{"compound": "HCOOH adsorbed on hydroxylated monoclinic HfO2(001), with 7.6 bridging OH per nm²", "system": "coverage 0.95 per nm², intact", "method": "HSE06-D3//r2SCAN+rVV10", "remark": "not checked against measurements; at best metastable, as a reacted form is lower in r2SCAN+rVV10", "E_ads (negative for stable adsorption) [eV]": -1.18}
{"compound": "cubic SrTiO3 (Pm-3m) with La on 3.7% of the Sr sites (6.2×10²⁰ cm⁻³)", "system": "periodic array of neutral dopants, at the undoped r2SCAN lattice, no spin-orbit coupling", "method": "LAK on r2SCAN geometries", "remark": "not checked against measurements; forms that distort the whole host were lower", "Ev(doped) − Ev(undoped) for the lowest sublevel of the split edge [eV]": -0.095, "spectral weight in the lowest-energy level arising from valence band edge splitting [%]": 8, "Ev(doped) − Ev(undoped) for the second-lowest sublevel of the split edge [eV]": -0.031, "spectral weight of the second-lowest sublevel of the split valence band edge [%]": 91}
{"compound": "Mg/Hf co-substituted wurtzite AlN with cation-site fractions of 16.7% Mg and 16.7% Hf", "system": "(0001) layer under equibiaxial strain of -2%, one Al32Mg8Hf8N48 special quasi-random cell, domain-wall-free polarity inversion through the h-BN-like layered structure", "method": "r2SCAN+rVV10", "V‡ per cation site [Å³]": 20.15, "axial ratio c/a of the saddle-point configuration": 1.460, "calculated Eg (at the transition state) [eV]": 1.32}
{"compound": "(2×1)-reconstructed silicon (100) surface with one chlorine atom bonded to each dimer atom", "system": "one impact of a neutral 50 eV Xe atom, at normal incidence onto a 0 K slab, aimed 0.1 Å from the highest Si, flight line 0.75 Å from Cl (1.9 Å above the top) and 0.10 Å from Si (at the top), depth below the top host atom, heights above it negative", "method": "r2SCAN molecular dynamics", "remark": "one trajectory, not a mean", "E_kin,slab(t = 55.3 fs) [eV]": 25.97, "E_kin,slab(t = 182.7 fs) [eV]": 9.69, "E_kin,slab(t = 365.7 fs) [eV]": 9.12, "E_kin,slab(t = 560.7 fs) [eV]": 9.51, "E_kin,slab(t = 812.7 fs) [eV]": 7.51}
{"compound": "amorphous SiO2 surface carrying 4.1 × 10¹⁴ OH/cm²", "system": "band of the bend of OH bonded to Si (mixed with the motion of the slab's own bonds; the 3rd highest in wavenumber of 3 such; one mode per cell) at the reacting site before the step O-H* + Si(nPr)(OMe)3 → O-Si(OMe)3* + C3H8, cell area 1.5 nm²", "method": "r2SCAN+rVV10", "remark": "not checked against measurements; one small patch, and a learned potential made the glass; less sure, as it couples to atoms that were held", "IIR per cell (E ⊥ surface) [km/mol]": 14}
{"compound": "a-SiC:H with 42 at.% H (modeled as Si40C44H60)", "system": "reaction Si-C + HCl → Si-Cl + H-C of one molecule with one Si-C bond, one representative site: d(Si–C) = 1.95 Å, attacked Si neighbors 1 H + 3 C, leaving C neighbors 4 Si, ∠Si–C–Si = 108°, 109°, 110° from this bond", "method": "rev-vdW-DF2 on r2SCAN+rVV10 geometries", "remark": "not checked against measurements; the glass is a bond-switching model", "insertion energy of the intact molecule from the gas phase to a site beside the bond in the empty glass [eV]": 0.79}
{"compound": "amorphous InGaZnO4 of low density (5.24 g/cm³)", "system": "In atom (bonded to 5 O; 3.31 Å from the defect) at an O vacancy with one H 2.5 Å away (charge -1; as H on metal; the missing O was bonded to 1 In and 2 Zn; the metals nearest to the vacant site are Zn at 1.2 Å, In at 1.9 Å, Zn at 2.8 Å, Ga at 3.1 Å and Ga at 3.4 Å)", "method": "r2SCAN", "remark": "not checked against measurements; a learned potential made the glass; metals trap two of the electrons, and in HSE06 such forms are almost never as stable as charge +1; without the cell's charged background, about 0.2 eV higher per unit of positive charge; with the core hole its sign may differ", "initial-state In 1s core-level shift (CLS) from the mean In binding energy in the defect-free film [eV]": -0.09, "initial-state In 1s core-level shift (CLS) from the same atom's binding energy in the pristine structure [eV]": -0.12}
{"compound": "a-GaZnO (Ga:Zn = 1:1)", "system": "Ga atom (with a share of the trapped electrons; neighbours O at 1.84, 1.97 and 2.02 Å; nearest metal Zn at 2.33 Å; 2.67 Å from the defect) at interstitial H (charge -1; as a hydroxyl; nearest metals Zn at 2.4 Å, Zn at 2.4 Å, Zn at 2.5 Å, Zn at 2.6 Å and Ga at 2.7 Å)", "method": "LAK on r2SCAN geometries", "remark": "such values missed their lab check; a learned potential made the glass; metals trap two of the electrons; includes a lasting rearrangement of the glass", "⁷¹Ga QCC (C_Q) [MHz]": -33.2, "electric-field-gradient (EFG) asymmetry η": 0.85}
{"compound": "GaP (gallium(III) phosphide)", "system": "substitutional O impurity at the P site complexed with a substitutional S impurity at the P site, spin-1/2 center with charge +1, near-Cs symmetry", "method": "PBEsol on HSE06 geometries", "remark": "this charge is never the stable one", "integrated spin density summed over all Ga sites [electrons]": 0.54, "integrated spin density summed over all O sites [electrons]": 0.10, "integrated spin density summed over all P sites [electrons]": 0.30, "integrated spin density summed over all S sites [electrons]": 0.05}
{"compound": "amorphous Hf2Si2O5N2", "system": "reaction Si-O + HBr → Si-Br + H-O of one molecule with one Si-O bond, at one 1.59 Å bond picked as typical, with the attacked Si bonded to 4 O, and the leaving O to 1 Si and 1 Hf at an angle of 129° to the bond, in the product", "method": "r2SCAN+rVV10", "remark": "a learned potential made the glass; other bonds change too; the molecule splits at another bond first; the attacked bond doesn't fully break", "separation between the Si under attack and the departing O [angstrom]": 1.69, "distance of the molecule's bromine atom from the attacked silicon atom [angstrom]": 2.83, "distance between the Br of the molecule and the transferred H [angstrom]": 3.77, "distance between the leaving-group oxygen and the transferring hydrogen [angstrom]": 0.98}
{"compound": "a-InGaO (In:Ga = 3:1)", "system": "In atom (neighbours O at 2.09, 2.14, 2.21, 2.24 and 2.28 Å; H at 1.84 Å; nearest metal Ga at 3.09 Å; 1.84 Å from the defect) at an O vacancy holding two H (charge 0; as two H on metals; the missing O was bonded to 3 In and 1 Ga; nearest metals In at 2.1 Å, Ga at 2.2 Å, In at 2.3 Å, In at 2.4 Å and In at 3.3 Å)", "method": "HSE06 ΔSCF on r2SCAN geometries", "remark": "not checked against measurements; a learned potential made the glass", "In 3d core-level binding energy shift relative to the In average in the defect-free film [eV]": -0.35}
{"compound": "β-ZrF4(-111)", "system": "ligand transfer F* + Zn(C2H5)2 → C2H5* + ZnF(C2H5), which hands C2H5 to a top Zr atom (originally bonded to 6 F), 1.80 nm² cell", "method": "ωB97M-V//r2SCAN+rVV10", "remark": "not checked against measurements", "ΔE_ads before reaction (negative if bound) [eV]": -0.62, "E(adsorbed products) − E(separated reactants) [eV]": -0.30, "reaction energy from the separated reactants to the separated products, in the surface's lowest form found [eV]": 1.09}
{"compound": "Ge (germanium)", "system": "substitutional B complexed with substitutional S, at the measured lattice, charge 0, spin 1/2, about Cs symmetry, nucleus: Ge with 4 Ge at 2.42 to 2.44 Å, 2.42 Å from the atom with the most spin", "method": "DD-PBE0 on HSE06 geometries", "remark": "rough, as it's sensitive to the k-mesh; the isotropic part lacks core polarization", "⁷³Ge isotropic HF parameter a [MHz]": -2.36, "⁷³Ge axial hyperfine parameter b (defined by A∥ = a + 2b) [MHz]": -1.77}
{"compound": "titanium interstitial in amorphous Hf41Si11N48", "system": "seeded in the largest open-volume sites and relaxed, site-averaged", "method": "PBEsol on r2SCAN geometries", "remark": "not checked against measurements; a learned potential made the glass", "insertion energy relative to bulk Ti [eV]": -0.62}
{"compound": "monoclinic zirconium dioxide", "space_group": "P21/c, monoclinic", "system": "substitutional Y impurity at the Zr site, charge 0, spin 1/2, about C1 symmetry, nucleus: Zr with 7 O at 2.05 to 2.25 Å, 2.17 Å from the atom with the most spin", "method": "HSE06", "remark": "a lower, rearranged state exists", "quadrupolar coupling constant of ⁹¹Zr [MHz]": 17.5, "EFG asymmetry (Vxx − Vyy)/Vzz": 0.57, "integrated spin magnetization in the atom's Voronoi volume [electrons]": -0.015, "s-orbital spin population in the atom's PAW sphere [electrons]": -0.003, "p-projected spin magnetization within the atom's PAW sphere [electrons]": -0.001, "d-orbital spin population in the atom's PAW sphere [electrons]": -0.011}
{"compound": "amorphous Ga-Zn oxide (Ga:Zn = 1:2)", "system": "O atom (bonded to 4 Zn; 3.78 Å from the defect) at interstitial H (charge +1; as a hydroxyl; nearest metals Zn at 2.2 Å, Ga at 2.5 Å, Zn at 2.5 Å, Zn at 2.9 Å and Ga at 3.0 Å)", "method": "LAK on r2SCAN geometries", "remark": "such values missed their lab check; a learned potential made the glass", "¹⁷O NMR quadrupolar coupling parameter C_Q [MHz]": 2.37}